Compound & Space group & Case & Method & Remark & Result & expt. \\
\hline
MnIrSi & Pnma & - & r²SCAN & metallic, and in good metals electrons carry most of the heat & Pugh's ratio B/G 1.96; longitudinal speed of sound 5.32 km s⁻¹; sound velocity v$_T$ (shear mode) 2.93 km s⁻¹; mean sound velocity v$_m$ 3.27 km s⁻¹; Debye temperature (Θ$_D$) 401 K; lower limit of lattice thermal conductivity 1.1 W m⁻¹ K⁻¹ & - \\
Tb$_2$Pt$_9$Ge$_3$ & C2/c & - & r²SCAN & - & density of states at the Fermi level with spin-orbit coupling 0.36 per eV per atom & - \\
BaMg2Tl2 & I4/mmm & - & r²SCAN & - & Ba 5d projected DOS at the Fermi level (states/eV per Ba atom) 0.53; Tl 6s projected DOS at the Fermi level (states/eV per Tl atom) 0.032; Tl 6p projected DOS at the Fermi level (states/eV per Tl atom) 0.73 & - \\
MgPd6Cu2 & P-3m1 & - & r²SCAN & - & mean Mg Bader volume 5.1 Å^3; mean Pd Bader volume 16.7 Å^3; mean Cu Bader volume 11.8 Å^3 & - \\
RaInSb & Pnma & - & r²SCAN+rVV10 & - & L* 73; a* value -3; CIE 1976 b* coordinate 2; CIELAB chroma C* 4 & - \\
Ru4Zn3 & I4/mmm & - & r²SCAN & - & net magnetization 0.0 μB per atom & - \\
Sc$_2$Cu$_2$Zn$_3$ & C2/m & - & r²SCAN & - & worst-axis ρ$_{0λ}$ 26.9 ×10⁻¹⁶ Ω m² & - \\
RbNiPS$_4$ & I4/mcm & - & r²SCAN+rVV10 & - & effective hole mass parallel to the ab plane 15 m_0; c-axis hole mass m$_h$,c 1.9 m_0 & - \\
K$_2$Al$_2$Sb$_3$ & P2$_1$/c & - & r²SCAN+rVV10 & - & VB1–VB2 splitting 0.00 eV & - \\
Rb$_3$Pd$_2$F$_7$ & I4/mmm & - & r²SCAN & - & mean atomic volume 17 Å³ per atom & - \\
LaYNiCu & F$\bar{4}$3m & - & r²SCAN & - & Im ε$_{inter}$ at ħω = 3 eV 13; Im ε$_{inter}$ at ħω = 5 eV 8.8 & - \\
tin(IV) sulfide (SnS$_2$) & R$\bar{3}$m & - & HSE & - & calculated band-gap energy 2.3 eV & SnS2 (P-3m1): band gap 2.1 eV (n-type) \\
Rb$_4$RhO$_4$ & I4/m & - & r²SCAN shifted to the HSE06 gap & - & refractive index for 589 nm light polarised normal to the c axis 2.20; n$_c$(589 nm) 1.76 & - \\
RbLiTeO$_4$ & I$\bar{4}$ & - & r²SCAN & - & avg. Bader charge (Rb) 0.89 e; avg. Bader charge (Li) 0.90 e; avg. Bader charge (Te) 3.17 e; avg. Bader charge (O) -1.24 e & - \\
CaGa$_2$As$_2$ & R$\bar{3}$m & - & r²SCAN & - & calculated direct band gap 0.23 eV & - \\
RbNaIrCl6 & P312 & 193Ir Mössbauer spectrum & r²SCAN+rVV10 & - & Ir Mössbauer isomer shift with respect to iridium metal -1.09 mm/s & - \\
RbUOCl$_4$ & C2/m & - & r²SCAN+rVV10 & - & distance to the convex hull 0.0 meV/atom; E$_{coh}$ 4.61 eV/atom; crystal density 4.30 g cm⁻³; ΔE$_f$ with SOC -2.493 eV/atom & - \\
Cr$_4$Pt$_{15}$Cu & P4/mmm & - & r²SCAN & - & mean Cr Bader volume 9.4 Å^3; mean Pt Bader volume 16.5 Å^3; mean Cu Bader volume 10.0 Å^3 & - \\
NaCoFeF$_6$ & P$\bar{3}$1c & - & HSE & - & calculated band-gap energy 3.3 eV & - \\
CsNa2Ca2F7 & I4/mmm & - & r²SCAN & - & ΔH$_f$ -3.6 eV/atom & - \\
CsNa2SbS4 & I-42m & - & r²SCAN+rVV10 & - & electric field gradient V$_{zz}$ at S 19.3 ×10²¹ V/m²; η$_Q$(S) 0.09; magnitude of C$_Q$(S) 32.4 MHz; highest NQR transition frequency for S 16.2 MHz & - \\
NaBC & P$\bar{6}$m2 & - & r²SCAN & - & shortest B–C bond length 1.62 Å; shortest Na–B bond length 2.64 Å & - \\
Na3Sr(O2)4 & Fmmm & - & r²SCAN & - & L* 7; a* value 5; CIE 1976 b* coordinate -15; CIELAB chroma C* 15 & - \\
Ca$_2$Pt$_3$Al$_9$ & Cmcm & - & r²SCAN & - & L* 78; a* value -1; CIE 1976 b* coordinate -1; CIELAB chroma C* 2 & - \\
Fe3Pd12Al & P4/mmm & - & r²SCAN & - & avg. Bader charge (Fe) 0.84 e; avg. Bader charge (Pd) -0.36 e; avg. Bader charge (Al) 1.74 e & - \\
YMg$_2$Cu$_2$ & I4/mmm & - & r²SCAN & - & volume-normalised absorption cross-section of a small spherical particle in water over 400–700 nm 28 μm²/μm³; volume-normalised absorption cross-section of a small spherical particle in water over 700–1350 nm 4.3 μm²/μm³ & - \\
NaInTaCl$_6$ & P$\bar{3}$1c & - & r²SCAN+rVV10 & - & ΔH$_f$ -1.5 eV/atom & - \\
CaPdGa2Si & Cmcm & - & r²SCAN & - & mean Ca Bader volume 13.8 Å^3; mean Pd Bader volume 22.9 Å^3; mean Ga Bader volume 17.1 Å^3; mean Si Bader volume 21.4 Å^3 & - \\
Sr$_2$Pd$_4$CuGe$_3$ & P$\bar{4}$m2 & - & r²SCAN & - & bulk modulus B 96 GPa & - \\
La$_2$Rh$_3$Sn & R$\bar{3}$m & - & r²SCAN & - & avg. Bader charge (La) 1.34 e; avg. Bader charge (Rh) -0.92 e; avg. Bader charge (Sn) 0.06 e & - \\
Nb$_4$Ru$_4$Ir & I4/mmm & - & r²SCAN & - & volume-normalised absorption cross-section of a small spherical particle in water over 400–700 nm 7.9 μm²/μm³; volume-normalised absorption cross-section of a small spherical particle in water over 700–1350 nm 3.1 μm²/μm³ & - \\
Sc$_2$MgTi & P4/mmm & - & r²SCAN & - & worst-axis ρ$_{0λ}$ 60.9 ×10⁻¹⁶ Ω m² & - \\